Computed values

cubic Ir₂ZnTe₄ (Fd3̄m)
functional: PBEsol
calculated band gap: 0.39 eV

monoclinic GaInPt₁₀ (C2/m)
functional: optB86b-vdW
calculated band gap: 0.00 eV

orthorhombic TiHf₄Sc (Amm2), +2.4% biaxial strain in the (100) plane
functional: r2SCAN
calculated band gap: 0.00 eV

orthorhombic Ga₃BP₃Sb (Amm2)
functional: rev-vdW-DF2
calculated band gap: 0.78 eV

tetragonal MoKCs₂BrF₅ (I4mm)
functional: HSE06
calculated band gap: 3.77 eV

orthorhombic Cd₃Zn₂SSe₄ (Imm2), +1.5% biaxial strain in the (001) plane
functional: PBEsol
calculated band gap: 0.74 eV

tetragonal SnSi₂ (I4̄m2), at 4 GPa
functional: r2SCAN
calculated band gap: 0.34 eV

tetragonal AlIr₂ZrY (I4̄m2)
functional: HSEsol+SOC
calculated band gap: 0.00 eV